Computed values

Calculations on CB electrons in SrSnV2O8 (C2/c) with HSE06 + SOC yield a Seebeck coefficient at 600 K and a carrier concentration of 1e+18 cm⁻³ of -768 μV/K, a Seebeck coefficient at 600 K and a carrier concentration of 1e+19 cm⁻³ of -570 μV/K, a Seebeck coefficient at 600 K and a carrier concentration of 1e+20 cm⁻³ of -372 μV/K and a Seebeck coefficient at 600 K and a carrier concentration of 1e+21 cm⁻³ of -173 μV/K. With r2SCAN + SOC, we obtain for mobile holes (h⁺) in half-Heusler HfRhBi (remark: The undoped crystal's own electrons and holes change the coefficient by 10 μV/K or more up to 10¹⁸ per cm³ at 600 K and up to 10¹⁹ at 900 K, and the second set's often at heavier doping and lower temperature too. Those values hang on the gap, and on giving electrons and holes the same relaxation time. HSE06 gives these bands a gap of 0.76 eV) a Seebeck coefficient at 600 K and a carrier concentration of 1e+18 cm⁻³ of 549 μV/K, a Seebeck coefficient at 600 K and a carrier concentration of 1e+19 cm⁻³ of 415 μV/K, a Seebeck coefficient at 600 K and a carrier concentration of 1e+20 cm⁻³ of 227 μV/K and a Seebeck coefficient at 600 K and a carrier concentration of 1e+21 cm⁻³ of 86 μV/K. With r2SCAN + SOC, we obtain for mobile holes (h⁺) in Ag3TiF7 (R3m) (remark: The holes are so heavy that they may hop rather than move in bands, which the calculation assumes) a Seebeck coefficient at 600 K and a carrier concentration of 1e+18 cm⁻³ of 908 μV/K, a Seebeck coefficient at 600 K and a carrier concentration of 1e+19 cm⁻³ of 710 μV/K, a Seebeck coefficient at 600 K and a carrier concentration of 1e+20 cm⁻³ of 511 μV/K and a Seebeck coefficient at 600 K and a carrier concentration of 1e+21 cm⁻³ of 311 μV/K. Calculations on holes in Th2B2C3 (Pnnm) with HSE06 + SOC yield a Seebeck coefficient at 600 K and a carrier concentration of 1e+18 cm⁻³ of -21 μV/K, a Seebeck coefficient at 600 K and a carrier concentration of 1e+19 cm⁻³ of -21 μV/K, a Seebeck coefficient at 600 K and a carrier concentration of 1e+20 cm⁻³ of -21 μV/K and a Seebeck coefficient at 600 K and a carrier concentration of 1e+21 cm⁻³ of -15 μV/K. Calculations on CB electrons in Y2GeO5 (C2/c) with r2SCAN + SOC yield a Seebeck coefficient at 600 K and a carrier concentration of 1e+18 cm⁻³ of -488 μV/K, a Seebeck coefficient at 600 K and a carrier concentration of 1e+19 cm⁻³ of -293 μV/K and a Seebeck coefficient at 600 K and a carrier concentration of 1e+20 cm⁻³ of -120 μV/K. Calculations on mobile holes (h⁺) in Ti2Ru3As2 (R3m) with r2SCAN + SOC (remark: The undoped crystal's own electrons and holes change the coefficient by 10 μV/K or more up to 10¹⁸ per cm³ at 600 K and up to 10¹⁹ at 900 K, and the second set's often at heavier doping and lower temperature too. Those values hang on the gap, and on giving electrons and holes the same relaxation time. r2SCAN usually makes a gap too narrow. HSE06 gives these bands a gap of 0.86 eV) yield a Seebeck coefficient at 600 K and a carrier concentration of 1e+18 cm⁻³ of 373 μV/K, a Seebeck coefficient at 600 K and a carrier concentration of 1e+19 cm⁻³ of 371 μV/K, a Seebeck coefficient at 600 K and a carrier concentration of 1e+20 cm⁻³ of 201 μV/K and a Seebeck coefficient at 600 K and a carrier concentration of 1e+21 cm⁻³ of 78 μV/K. With r2SCAN + SOC, we obtain for CB electrons in Nb2C (P-3m1) (remark: The undoped crystal's own electrons and holes change the coefficient by 10 μV/K or more up to 10²¹ per cm³ at 300 K, up to 10²¹ at 600 K and up to 10²¹ at 900 K, and the second set's often at heavier doping and lower temperature too. Those values hang on the overlap, and on giving electrons and holes the same relaxation time. r2SCAN can close a real gap. HSE06 gives these bands no gap) a Seebeck coefficient at 600 K and a carrier concentration of 1e+18 cm⁻³ of -38 μV/K, a Seebeck coefficient at 600 K and a carrier concentration of 1e+19 cm⁻³ of -38 μV/K, a Seebeck coefficient at 600 K and a carrier concentration of 1e+20 cm⁻³ of -38 μV/K and a Seebeck coefficient at 600 K and a carrier concentration of 1e+21 cm⁻³ of -41 μV/K. With r2SCAN + SOC, we obtain for mobile holes (h⁺) in RbCaBr3 (Pnma) a Seebeck coefficient at 600 K and a carrier concentration of 1e+18 cm⁻³ of 758 μV/K, a Seebeck coefficient at 600 K and a carrier concentration of 1e+19 cm⁻³ of 560 μV/K, a Seebeck coefficient at 600 K and a carrier concentration of 1e+20 cm⁻³ of 363 μV/K and a Seebeck coefficient at 600 K and a carrier concentration of 1e+21 cm⁻³ of 176 μV/K. With HSE06 + SOC, we obtain for CB electrons in B2 IrAl a Seebeck coefficient at 600 K and a carrier concentration of 1e+18 cm⁻³ of -6 μV/K, a Seebeck coefficient at 600 K and a carrier concentration of 1e+19 cm⁻³ of -6 μV/K, a Seebeck coefficient at 600 K and a carrier concentration of 1e+20 cm⁻³ of -6 μV/K and a Seebeck coefficient at 600 K and a carrier concentration of 1e+21 cm⁻³ of -7 μV/K. With HSE06 + SOC, we obtain for holes in BaSrCr2O8 (R-3) a Seebeck coefficient at 600 K and a carrier concentration of 1e+18 cm⁻³ of 849 μV/K, a Seebeck coefficient at 600 K and a carrier concentration of 1e+19 cm⁻³ of 650 μV/K, a Seebeck coefficient at 600 K and a carrier concentration of 1e+20 cm⁻³ of 452 μV/K and a Seebeck coefficient at 600 K and a carrier concentration of 1e+21 cm⁻³ of 255 μV/K. Calculations on holes in C16H11Cl4CsO6 (P-1) with HSE06 + SOC (remark: The holes are so heavy that they may hop rather than move in bands, which the calculation assumes) yield a Seebeck coefficient at 600 K and a carrier concentration of 1e+18 cm⁻³ of 749 μV/K, a Seebeck coefficient at 600 K and a carrier concentration of 1e+19 cm⁻³ of 550 μV/K, a Seebeck coefficient at 600 K and a carrier concentration of 1e+20 cm⁻³ of 351 μV/K and a Seebeck coefficient at 600 K and a carrier concentration of 1e+21 cm⁻³ of 144 μV/K. With HSE06 + SOC, we obtain for electrons in MgBeSn2P4 (I-4) a Seebeck coefficient at 600 K and a carrier concentration of 1e+18 cm⁻³ of -585 μV/K, a Seebeck coefficient at 600 K and a carrier concentration of 1e+19 cm⁻³ of -391 μV/K, a Seebeck coefficient at 600 K and a carrier concentration of 1e+20 cm⁻³ of -224 μV/K and a Seebeck coefficient at 600 K and a carrier concentration of 1e+21 cm⁻³ of -106 μV/K.